Simulation summary

Within r2SCAN meta-GGA, a (011) slab of SrPtAuAl5 (Imm2) (Sr-terminated, with Al and Pt beneath) is found to have a workfunction of 2.35 eV.

A Bi atom occupying a Pb lattice site (Bi_Pb) in galena (PbS) (Fm-3m) (optimal growth conditions for forming the defect) was studied in r2SCAN+rVV10 with HSE06 band edges (remark: further charges may be stable), where its defect formation energy ΔH_D,q (q = +1, E_F = E_V) equals -0.39 eV and its defect formation energy ΔH_D,q (q = 0, E_F = E_V) equals 0.41 eV.

Within r2SCAN meta-GGA, a (101) slab of Al2CS (I-42d) (terminated by a half-occupied layer of S, with Al beneath) is found to have a workfunction of 5.06 eV.

Within r2SCAN meta-GGA, a (10-10) slab of BaCaAu2In2 (P-3m1) (terminated by a half-occupied layer of BaCa, with AuIn beneath) is found to have an outward relaxation of surface Ba atoms relative to the slab center of -0.59 Å and an outward relaxation of surface Ca atoms relative to the slab center of -0.23 Å.

Within HSE06 hybrid DFT, a Ga vacancy (V_Ga) in GaAl2As3 (Cc) is found to have a (−/2−) CTL above the VBM of 0.97 eV, a (−/2−) CTL below the CBM of 1.11 eV, a (2−/3−) CTL above the VBM of 1.28 eV and a (2−/3−) CTL below the CBM of 0.79 eV.

Within HSE06 hybrid DFT, a Tl atom occupying a Pb lattice site (Tl_Pb) in Pb5Zr4TiO15 (Cm) (2a (-0.0, 0, 0.8)) is found to have a (+/−) CTL above the VBM of 0.74 eV and a (+/−) CTL below the CBM of 3.25 eV.

Within HSE06 hybrid DFT, F on Se's site in LaSeF (P63/mmc) is found to have a (+/0) CTL above the VBM of 2.61 eV and a donor ionization energy (+/0) of 0.02 eV.

A (001) slab of Co2(TeO3)F2 (Pnma) (Te-terminated, with 2 O (out of O2F2), 2 F (out of O2F2), O and 2 Co beneath) was studied in r2SCAN+U, where its local magnetic moment of the topmost Co atoms equals 2.55 μ_B.

S on O's site next to a vacancy of O in wurtzite ZnO (P63mc) was studied in PBE0, where its (2+/0) CTL above the VBM equals 2.01 eV.

Interstitial Cu in ZrF4 (P21/c) was studied in r2SCAN with HSE06 band edges (remark: further charges may be stable), where its luminescence band width at room temperature for capture of a hole by the defect with charge +1 equals 0.77 eV.

TlTaOBr4 (C2) was studied in r2SCAN+rVV10, where its volume per atom equals 26.8 Å^3/atom.

Within HSE06 hybrid DFT, a (112) slab of BiOSe (I4/mmm) (Bi-terminated, with Se beneath, from the bulk band edges) is found to have an EA of 3.86 eV.